Au6In2Sn [C2/m, monoclinic] was studied in GGA-PBEsol, where its volume equals 19.1 Å³ per atom.